DFT results

Crystal; Case; Method; Remark; A_iso(⁶⁷Zn) [MHz]; ⁶⁷Zn HFC tensor principal value of least magnitude [MHz]; Zinc-67 principal hyperfine parameter A of intermediate magnitude [MHz]; Largest-magnitude principal component of the zinc-67 hyperfine interaction [MHz]
low-density amorphous structure of InGaZnO4 at 5.24 grams per cubic centimetre; "Zn atom (neighbours O at 1.88, 1.89, 2.03 and 2.04 Å; nearest metal In at 2.79 Å; 4.38 Å from the defect) at an O vacancy (charge +1; the missing O was bonded to 1 In, 2 Ga and 1 Zn; nearest metals Ga at 1.8 Å, Ga at 1.9 Å, In at 2.7 Å, Zn at 2.9 Å and Zn at 3.7 Å)"; r²SCAN; "not checked against measurements; a learned potential made the glass; the isotropic part lacks core polarization; this form is never the stable one in HSE06"; 11.1; 10.5; 10.7; 12.1